At the HSE06 ΔSCF on r2SCAN geometries level, an O atom (of a hydroxyl; neighbours Zn at 1.94 Å (which has 4 O), In at 2.14 Å (6 O), Zn at 2.14 Å (5 O); H at 0.986 Å; 0.99 Å from the defect) at interstitial H (charge +1; as a hydroxyl; nearest metals In at 2.4 Å, Zn at 2.5 Å, Zn at 2.6 Å, In at 2.6 Å and Ga at 2.7 Å) in InGaZnO4 in the amorphous state (remark: a learned potential made the glass; without the cell's charged background, about 0.2 eV higher per unit of positive charge) shows an O 1s BE shift vs. mean O BE of the defect-free film of 1.65 eV.